Computed values

When RuW$_2$AlN$_4$ (P3m1) is calculated with PBEsol, the bulk modulus is 266 GPa.
We ran PBEsol on PbSn$_3$S$_4$ (Cmmm) and found that its bulk modulus is 61 GPa.
We ran PBEsol on LaTa2Ir2 (I4/mmm) and found that its bulk modulus is 168 GPa.
When Hf3MoC4 (Cmmm) is calculated with MACE-MPA-0 (machine-learned potential), the bulk modulus is 305 GPa.
When La$_2$Co$_2$Al (Immm) is calculated with HSE06, the bulk modulus is 72 GPa.
When In$_3$Ga$_2$Sb$_3$Te$_3$ (Pmm2) is calculated with PBEsol, the bulk modulus is 28 GPa.
We ran rVV10 on Sn$_2$PtS$_6$ (C2/m) and found that its bulk modulus is 41 GPa.
We ran Stillinger-Weber (force field) on HgZn2Te3 (C2) (remark: doubtful) and found that its bulk modulus is 69 GPa.
We ran HSEsol on Ba$_2$RuInO$_6$ (Fm$\bar{3}$m) (remark: not the ground state) and found that its bulk modulus is 171 GPa.
When Fe6Ga3AlV2 (Immm) is calculated with PBEsol, the bulk modulus is 229 GPa.
We ran MACE-MPA-0 (machine-learned potential) on BaAs$_2$ (P2$_1$/m) (remark: doubtful: it relaxed to a cell whose proportions differ from the given one's by over 8%) and found that its bulk modulus is 30 GPa.
We ran MACE-MPA-0 (machine-learned potential) on CdMnSe$_2$ (Pmm2) (remark: not the ground state) and found that its bulk modulus is 42 GPa.
When Y$_2$LuF$_3$Br$_6$ (C2/m) is calculated with SevenNet-l3i5+D3(BJ) (machine-learned potential), the bulk modulus is 18 GPa.
When ordered K$_{0.25}$Rb$_{0.75}$MgBi (I4mm) is calculated with PBEsol0, the bulk modulus is 22 GPa.
We ran PET-OMat-S (machine-learned potential) on Sn$_5$PbTe$_6$ (P$\bar{3}$1m) and found that its bulk modulus is 35 GPa.
When AgAu$_2$Cu$_2$ (C2/m) is calculated with PBEsol, the bulk modulus is 158 GPa.